DFT-r2SCAN gives CaMg2Bi2 [P-3m1] (+3% uniaxial strain along [0001], other dimensions held) a mean distance to the nearest neighbour of 3.011 Å, a shortest distance from Ca to its first shell of neighbours of 3.364 Å and a longest distance from Ca to its first shell of neighbours of 3.364 Å.
DFT-PBE gives Ti2CuAl [Pmmm] (+3% shear strain between [001] and [100]) a mean distance to the nearest neighbour of 2.659 Å, a shortest distance from Ti to its first shell of neighbours of 2.634 Å and a longest distance from Ti to its first shell of neighbours of 2.909 Å.
DFT-PBEsol gives GeSiO4 [Cmmm, orthorhombic] (+3.38% [001]/[100] shear strain) a mean distance to the nearest neighbour of 1.804 Å, a shortest distance from O to its first shell of neighbours of 1.798 Å and a longest distance from O to its first shell of neighbours of 1.926 Å.
DFT-PBE predicts that Na2PtO2 [Immm, orthorhombic] ((001) biaxial strain, ε_∥ = +2.4%, ε_⊥ = 0) has a mean distance to the nearest neighbour of 2.215 Å, a shortest distance from O to its first shell of neighbours of 2.086 Å and a longest distance from O to its first shell of neighbours of 2.086 Å.
DFT-PBEsol gives YTaReZn [F-43m] (on the lattice of ScTaReZn) a mean distance to the nearest neighbour of 2.767 Å and a mean distance from the Y site to its 8 nearest neighbours of 2.767 Å.
DFT-PBEsol gives Hf4N3 [I4/mmm] (+1.5% uniaxial strain along [001], other dimensions held) a mean distance to the nearest neighbour of 2.216 Å, a shortest distance from Hf to its first shell of neighbours of 2.178 Å and a longest distance from Hf to its first shell of neighbours of 2.292 Å.
DFT-PBE predicts that SnGe [Fmmm, orthorhombic] (+2.25% [010]/[100] shear strain) has a mean distance to the nearest neighbour of 2.728 Å, a shortest distance from Ge to its first shell of neighbours of 2.598 Å and a longest distance from Ge to its first shell of neighbours of 2.859 Å.
DFT-PBE gives GeSi5N8 [Pm, monoclinic] ((001) biaxial strain, ε_∥ = -4.5%, ε_⊥ = 0) a mean distance to the nearest neighbour of 1.703 Å, a shortest distance from Si to its first shell of neighbours of 1.687 Å and a longest distance from Si to its first shell of neighbours of 1.728 Å.
DFT-r2SCAN gives W3MoO12 [Cm, monoclinic] (under 5 GPa) (remark: doubtful) a mean distance to the nearest neighbour of 1.784 Å.
DFT-r2SCAN predicts that Fe2AlO4 [Imma, orthorhombic] (constrained to the V2AlO4 lattice) has a mean distance to the nearest neighbour of 1.943 Å and a mean distance from the Fe site to its first shell of neighbours of 2.024 Å.
DFT-PBEsol predicts that CsGeBrCl2 [P4/mmm, tetragonal] (constrained to the CsSnBrCl2 lattice) has a mean distance to the nearest neighbour of 3.007 Å and a mean distance from the Ge site to its 6 nearest neighbours of 2.800 Å.
DFT-PBEsol gives RbTlMg2F6 [P4/mmm] (on the lattice of RbKMg2F6) a mean distance to the nearest neighbour of 2.175 Å and a mean distance from the Tl site to its 12 nearest neighbours of 2.852 Å.
DFT-PBE predicts that Rb2TeBr6 [Fm-3m] (on the lattice of Rb2TeCl6) has a mean distance to the nearest neighbour of 2.938 Å and a mean distance from the Br site to its first shell of neighbours of 2.709 Å.
DFT-PBEsol gives Ba2TaSnO6 [P4/mmm, tetragonal] ((001) biaxial strain, ε_∥ = +3.6%, ε_⊥ = 0) a mean distance to the nearest neighbour of 2.255 Å, a shortest distance from Ta to its first shell of neighbours of 1.945 Å and a longest distance from Ta to its first shell of neighbours of 2.149 Å.
DFT-r2SCAN gives CsO3Cl [R3m, rhombohedral] (constrained to the RbO3Cl lattice) a mean distance to the nearest neighbour of 1.813 Å and a mean distance from the Cs site to its 9 nearest neighbours of 3.097 Å.
PBE+D3(BJ) gives InVP2I2 [P-6m2, hexagonal] ((0001) biaxial strain, ε_∥ = +1%, ε_⊥ = 0) a mean distance to the nearest neighbour of 2.676 Å, a shortest distance from V to its first shell of neighbours of 2.453 Å and a longest distance from V to its first shell of neighbours of 2.453 Å.